First-principles data

LC-ωPBE gives a Si dangling bond backed by three C near the nitrided SiO2/4H-SiC interface on the polar faces (0.7 Å into the 4H-SiC from interface 1, the Si face, (0001), of 4H-SiC against nitrided SiO2, total charge 0, reaction: Si• + H2 → Si-H + H) (remark: one path at one site in one model; the end is hardly a minimum; the same calculation in HSE06 missed its lab check) an activation energy of the reverse reaction of 0.07 eV and a reaction energy of 0.50 eV.

r2SCAN+rVV10 gives the reaction SnH3* + H* → SnH2* + H2(g) (elimination from an adsorbed fragment; the group's H leaves with the other site's H) at the two atoms of one dimer (Ge-SnH3 and Ge-H) on otherwise H-passivated Si(001)-(2 × 1) surface (simulation cell of area 2.36 nm²) (remark: not checked against measurements; the path's product lies well above the lowest) a backward activation energy from the adsorbed product complex of 0.05 eV and a largest energy rise from any state to any later state along the reaction coordinate, including product desorption of 1.77 eV.

r²SCAN gives an O₂Si≡Si• centre near the SiO2/Si(110) interface (1.4 Å into the amorphous SiO2 from interface 1, total charge 0, reaction: Si• + NH3 → Si-NH2 + H) (remark: one path at one site in one model; the released atom ends up bonded, not free; an end point may not be fully relaxed; more than one step, with one saddle converged; the path dips below its end; not checked against measurements) an activation energy of the reverse reaction of 0.71 eV.

r²SCAN predicts that three-coordinated Si defect (2 × Si, 1 × O neighbors) near the interface of Si(001) with a SiO2/HfO2 stack, SiO2 next to the Si (0.6 Å into the Si from interface 1, the upper (001) face of Si against SiO2, total charge 0, reaction: Si• + NH3 → Si-NH2 + H) (remark: one path at one site in one model; the bonds that change differ from those named; the released atom ends up bonded, not free; may include a change elsewhere in the stack; the products have a lower arrangement; not checked against measurements) has an activation energy of the reverse reaction of 0.86 eV.

rev-vdW-DF2//r2SCAN+rVV10 predicts that the etch step Cl2(g) → Cl (near the surface, with no covalent bond to it) + Cl (on a further Si), with none of the surface's bonds parted (the first reaction of Cl2 near the Si-Ge back bond of (*Ge)SiCl3; once the site has reacted with 2 Cl2; Ge in place of two of the site's Si neighbours) on Si(100)-(2×1), with one Cl on each dimer atom (1.18 nm² cell) (remark: r2SCAN+rVV10 missed its lab check on barriers; a higher saddle may lie on the way; another bond may react more easily; includes the strain of a crowded layer; the product is barely a minimum) has an Ea,rev of -0.03 eV.

HSE06 gives a defect-free Si-O bonding site near the interface of an a-SiO2 film on a-InGaZnO4 (model 2) (0.8 Å into the amorphous SiO2 from interface 2, total charge 0, reaction: Si-O + H2O → Si-OH + H-O) (remark: one path at one site in one model; an end point may not be fully relaxed; more than one step, with one saddle converged; the path dips below its end; not checked against measurements) an activation energy of the reverse reaction of 0.27 eV.

HSE06-D3(BJ)//r2SCAN+rVV10 with a ωB97M-V cluster correction predicts that the reaction O-Ta(NMe2)4* + H → O-Ta(NMe2)3* + HNMe2 (ligand's removal by a hydrogen atom; following O-H* + Ta(NMe2)5 → O-Ta(NMe2)4* + HNMe2; the grafted Ta is bonded to one O of the surface) on α-cristobalite SiO2(101) with 4.9 single silanols per nm² (1.63 nm² cell) (remark: not checked against measurements; other bonds change too) has a backward barrier from the adsorbed products of 1.78 eV and an overall barrier height, largest energy difference between any state and a later, higher one, counting desorption of 1.03 eV.

HSE06-D3(BJ)//r2SCAN+rVV10 gives the ligand transfer F* + BCl3 → Cl* + BFCl2, which hands Cl to a top Hf atom (originally bonded to 5 F and 3 O; already with 2 Cl in place of as many F; already 2.8 Å from its original site) on fluorinated monoclinic HfO2(-111), with 18.3 F per nm² (1.31 nm² cell) (remark: r2SCAN+rVV10 missed its lab check on barriers; a higher saddle may lie on the way; other bonds change too; the saddle covers only part of the step; the starting surface has a lower form; the surface is metastable, as it has a lower form) a backward barrier from the adsorbed product state of 0.79 eV.

r²SCAN predicts that a Ga dangling bond (backed by two As and one O) near the interface of Al2O3 on Ga-terminated GaAs(001) (0.8 Å into the GaAs from interface 1, the upper cation-terminated (001) face of GaAs against Al2O3, total charge -1, reaction: Ga-H + H in a bond of the channel → bare Ga + H2) (remark: one path at one site in one model; the H2 is bound to the site; an end point may not be fully relaxed; not checked against measurements) has an activation energy of the reverse reaction of 0.14 eV.

HISS predicts that an O vacancy near the o-Hf0.5Zr0.5O2(100)/a-SiO2 interface (5.0 Å into the amorphous SiO2 from interface 1, total charge 0, reaction: Si-Si + H2O → Si-OH + H-Si) (remark: one path at one site in one model; may include a change elsewhere in the stack; the products have a lower arrangement; not checked against measurements) has an activation energy of the reverse reaction of 2.67 eV.

r2SCAN+rVV10 predicts that the etch step (*Ge)GeF3 + HF(g) + NH3(g) → *GeH + GeF4(g) + NH3(g) (HF breaking the last Ge-Ge back bond, with NH3 as the proton's relay; once the site has reacted with 2 HF) on H-terminated Ge(110) with one H per top-layer Ge atom (cell area 1.36 nm²) (remark: this method missed its lab check on barriers; a higher saddle may lie on the way; a lower path may exist; the saddle covers only a later part of the step; the saddle covers only part of the step) has a backward barrier from the adsorbed product state of 0.49 eV.

rev-vdW-DF2//r2SCAN+rVV10 predicts that the etch step CCl4(g) → CCl3 (on 2 Re) + Cl (on 3 Re), where the CCl3 is held only through its Cl, with no bond from its C to the surface (CCl4 breaking its C-Cl bond) on adsorbate-free Re(0001) (cell area 1.05 nm²) (remark: not checked against measurements; a far lower form of the product probably exists) has an Ea,rev of 0.80 eV.

HISS gives near-interface Si dangling bond (back bonds: 2 N, 1 O) in Si2N2O on Si(001) (3.5 Å into the amorphous Si2N2O from interface 1, total charge 0, reaction: Si• + HCl → Si-Cl + H) (remark: one path at one site in one model; an end point may not be fully relaxed; more than one step, with one saddle converged; the products have a lower arrangement; not checked against measurements) an activation energy of the reverse reaction of 0.19 eV.

r2SCAN+rVV10 predicts that the etch step *AuF + *F → AuF2(g) (the Au is an adatom, and takes F from the terrace) on Au(111) with its terrace covered by 7.7 F per nm² (cell area 1.16 nm²) (remark: not checked against measurements) has a backward barrier from the adsorbed product state of 1.19 eV.

HSE06-D3(BJ)//r2SCAN+rVV10 gives the etch step *Ga + *NH2 + HF(g) → *Ga-F + NH3(g) (HF turning NH2 into NH3) on GaN (0001) face bearing NH3 on one in four first-layer Ga atoms and NH2 on all the others (cell area 1.05 nm²) (remark: not checked against measurements; a barrierless path may exist; a higher saddle may lie on the way; the polar slab has an unscreened field; the saddle covers only a later part of the step; the saddle covers only part of the step) a backward barrier from the adsorbed product state of 0.26 eV.

HISS gives an As DB with one Al, one Ga and one In back bond near the Al₂O₃/As-terminated In₀.₅Ga₀.₅As(001) interface (1.0 Å into the In0.5Ga0.5As from interface 2, the lower As-terminated (001) face of In0.5Ga0.5As against Al2O3, total charge 0, reaction: As-H + HF → As-F + H2) (remark: one path at one site in one model; an end point may not be fully relaxed; more than one step, with one saddle converged; not checked against measurements) an activation energy of the reverse reaction of 0.08 eV.

HSE06 gives V_O defect in the interface region of a-HfO2 on a-InGa3Zn2O8 (0.2 Å into the amorphous HfO2 from interface 1, total charge +2, reaction: H in the O vacancy + H on a nearby anion → the vacancy + H2) (remark: one path at one site in one model; an end point may not be fully relaxed; the products have a lower arrangement; not checked against measurements) an activation energy of the reverse reaction of 0.40 eV.

HSE06 predicts that the oxygen vacancy near the interface of a HfO2/SiO2 bilayer on (001)-oriented Si0.75Ge0.25 strained to the lattice parameter of Si (0.3 Å into the Si0.75Ge0.25 from interface 1, the upper (001) face of Si0.75Ge0.25 against SiO2, total charge +1, reaction: Si-H-Si → Si-Si + H on a nearby anion) (remark: one path at one site in one model; the products have a lower arrangement; not checked against measurements) has an activation energy of the reverse reaction of 1.44 eV and a reaction energy of 0.76 eV.

HSE06 predicts that normal O site near the interface of an amorphous HfO2 film on amorphous In2O3 (1.0 Å into the amorphous HfO2 from interface 1, total charge +1, reaction: O-H → H on another O, sought towards the channel's middle) (remark: one path at one site in one model; not checked against measurements) has an activation energy of the reverse reaction of 0.59 eV.

HSE06 gives an In dangling bond (back-bonded to two As and one O) near the HfO2/In-terminated InAs(001) interface (0.3 Å into the InAs from interface 1, the upper cation-terminated (001) face of InAs against HfO2, total charge 0, reaction: In• + HF → In-F + H) (remark: one path at one site in one model; the released atom ends up bonded, not free; not checked against measurements) an activation energy of the reverse reaction of 0.85 eV.

r2SCAN+rVV10 predicts that an N(Si)2 dangling-bond defect near the interfaces of Si3N4 with the polar faces of Al0.25Ga0.75N (2.4 Å into the amorphous Si3N4 from interface 2, the N face, (000-1), of Al0.25Ga0.75N against Si3N4, total charge 0, reaction: N• + H2 → N-H + H) (remark: one path at one site in one model; an end point may not be fully relaxed; the end differs between HSE06 and r2SCAN; not checked against measurements) has an activation energy of the reverse reaction of 0.84 eV and a reaction energy of 0.08 eV.

rev-vdW-DF2//r2SCAN+rVV10 predicts that the reaction O-H* + Hf(NMe2)4 → O-Hf(NMe2)3* + HNMe2 (first ligand exchange) on 4H-SiC(0001), with one OH on each top Si atom (surface supercell of 0.98 nm²) (remark: r2SCAN+rVV10 missed its lab check on barriers; a barrierless path may exist; a lower path may exist; on the hexagonally stacked one of this polytype's two terraces; other bonds change too) has a backward barrier from the adsorbed products of 1.07 eV.

HSE06 gives an N dangling bond (backed by three Ga) near the interface of Si3N4 on the polar faces of GaN (0.9 Å into the GaN from interface 2, the N face, (000-1), of GaN against Si3N4, total charge 0, reaction: N• + H2 → N-H + H) (remark: one path at one site in one model; the released atom ends up bonded, not free; not checked against measurements) an activation energy of the reverse reaction of 1.19 eV.

r²SCAN gives a N3≡Ga• dangling bond near the SiO2/Al0.25Ga0.75N polar-face interfaces (0.6 Å into the Al0.25Ga0.75N from interface 1, the metal face, (0001), of Al0.25Ga0.75N against SiO2, total charge 0, reaction: among the atoms of Ga• + HF, a step that breaks O-H and forms O-H) (remark: one path at one site in one model; a more direct path may be much lower; more than one step, with one saddle converged; not checked against measurements) an activation energy of the reverse reaction of 0.57 eV.